Calculated properties

r²SCAN gives FePd2Te2 (P21/m) a formation energy of -0.3 eV/atom.
r²SCAN predicts that MnFe4Si3 (Im-3m) has a density of 7.25 g/cm³, an energy above competing phases of 40 meV/atom, a cohesive energy of 4.73 eV/atom and a states at Fermi level of 0.27 per eV per atom.
r2SCAN+U+rVV10 gives ZnMoCl<sub>4</sub> (C2/m, #12) a magnetic moment of 0.0 μB/atom.
r²SCAN gives YNpCN (P4/nmm, #129) a shear modulus of 86 GPa and a Young's modulus of 216 GPa.
r2SCAN+rVV10 gives Rb<sub>2</sub>PoBr<sub>6</sub> (Fm-3m, #225) a density of 4.52 g/cm³, an energy above competing phases of -92 meV/atom and a cohesive energy of 2.70 eV/atom.
r2SCAN+D4 gives a (001)-oriented RhOF surface (Pmmn, #59) a surface energy of 0.2 J/m2.
r²SCAN gives V<sub>3</sub>Mo<sub>3</sub>Ge<sub>2</sub> (R32, #155) a formation energy of -0.4 eV/atom.
HSE06 gives Sr<sub>2</sub>Bi<sub>2</sub>O<sub>5</sub> (P2<sub>1</sub>/m, #11) a formation energy of -2.0 eV/atom.
r²SCAN gives Li4Cu2PdO5 (Pmmm) a formation energy of -1.4 eV/atom.
r2SCAN+U gives Cs<sub>2</sub>NiPdF<sub>8</sub> (P4/mmm, #123) a density of 4.72 g/cm³.
r2SCAN+rVV10 predicts that RbAuBr2 (Pnma) has a shear modulus of 3 GPa and a Young's modulus of 8 GPa.
r²SCAN gives Ba<sub>2</sub>Cu<sub>2</sub>Cd<sub>2</sub>S<sub>5</sub> (C2/m, #12) a formation energy of -1.2 eV/atom.